Computed values

Task: estimate the r2SCAN meta-GGA result for CuNi2VS4 [P-42m].
Answer: volume 18.5 Å³ per atom